Computed values

Within DFT-r2SCAN, SrSiN₂ (I4̄2d, No. 122) is found to have a density of 4.533 g/cm³, a mean distance to the nearest neighbour of 1.969 Å, a lattice constant a of 5.420 Å, a lattice constant c of 7.167 Å and a mean distance from the Si site to its 4 nearest neighbours of 1.753 Å.
IrRuTiMg (F4̄3m, No. 216) (+1% biaxial strain in the (111) plane) was studied in DFT-r2SCAN, where its volume equals 14.7 Å³/atom.
MgK₂GeS₄ (I4̄2m, No. 121) was studied in PET-MAD-S 1.6 (machine-learned potential), where its bulk modulus equals 29 GPa.
SrNiLiGa (R3m) was studied in DFT-HSE06, where its density of states within about 0.2 eV of the Fermi level equals 0.596 states/eV per atom and its mean Fermi velocity equals 5.011 10⁵ m/s.
Cu₆AlRh (P4/mmm, No. 123) was studied in DFT-PBEsol (remark: without LO-TO splitting), where its top optical phonon equals 303 cm-1.
Within DFT-r2SCAN, NbTiLa₂Ge₂ (P4̄m2, No. 115) is found to have a volume of 23.7 Å³/atom.
NiPtTi₂Si₂ (Pmn2₁, No. 31) was studied in DFT-PBEsol, where its bulk modulus equals 196 GPa.
CuAu-ordered AlGaN₂ (P4̄m2, No. 115) (+2.25% shear strain between [100] and [001]) was studied in DD-r2SCANH, where its calculated smallest direct gap equals 4.739 eV.
Within DFT-r2SCAN, Ca₃STe₂ (P3̄m1, No. 164) is found to have a volume of 29.1 Å³/atom.
Within DFT-PBEsol, Al₂In₃P₅ (I4̄m2, No. 119) is found to have a hole mass (harmonic mean over directions) of 0.231 m_e, a shear modulus (Hill average) of 36.71 GPa, a Young's modulus (Hill average) of 94.59 GPa, an elastic constant C11 of 131.9 GPa and an elastic constant C12 of 34.67 GPa.
Within r2SCAN+D3(BJ)-ATM+SOC, Hg₃As₂Cl₂ (P1̄, No. 2) is found to have an energy of formation of -0.41 eV/atom.
AlInPAs (P3m1, No. 156) (-3% uniaxial strain along [1-100]) was studied in DFT-HSE06, where its calculated smallest direct gap equals 1.962 eV.
Within DFT-r2SCAN, Sc2InAlN4 (P3m1) (at 12 GPa) (remark: without LO-TO splitting) is found to have a top optical phonon of 791 cm-1.
Within SevenNet-l3i5 (machine-learned potential), MoWTi₆C₄ (R3m, No. 160) is found to have a lowest optical phonon at the zone centre (negative if imaginary) of 141.0 cm⁻¹.
Within CHGNet 0.3.0 (machine-learned potential), InGa3PAs3 (R3m) (+2% uniaxial strain along [1-100]) is found to have a volume of 24.3 Å³/atom.
Within vdW-DF3-opt1, RhPt2Sn2 (P-3m1) is found to have a volume of 19.0 Å³/atom.
Within MS0, Ba2CdF6 (Immm) is found to have an energy of formation of -3.34 eV/atom.
Within DFT-r2SCAN, CaMgSeS (Amm2) is found to have a volume of 23.9 Å³/atom.
CdZnMg₂O₄ (I4̄, No. 82) was studied in DFT (LDA), where its mean electron mass equals 0.24 m_e.
InHfZn (I4mm) was studied in DFT-PBEsol, where its density of states within about 0.2 eV of the Fermi level equals 0.513 states/eV per atom, its mean Fermi velocity equals 5.321 10⁵ m/s, its Drude plasma energy (mean over directions) equals 4.976 eV, its Drude plasma energy (in the basal plane) equals 5.601 eV, its Drude plasma energy (along c) equals 3.397 eV and its resistivity times mean free path, ρλ (mean over directions) equals 12.44 10⁻¹⁶ Ω m².
Within RS-DDH, SnCa₂F₈ (C2/m, No. 12) is found to have a calculated band gap of 9.96 eV.
Within DFT-PBEsol, CdZnSSe (Cm, No. 8) (+1% biaxial strain in the (001) plane, other dimensions held) (remark: without LO-TO splitting) is found to have a top optical phonon of 291 cm-1.
Au2S (Pn-3m) (at 4 GPa) was studied in DFT-HSE06, where its calculated smallest direct gap equals 2.754 eV.
HfSrP₂O₈ (C2/m, No. 12) was studied in MACE-MPA-0 (machine-learned potential), where its bulk modulus equals 62 GPa.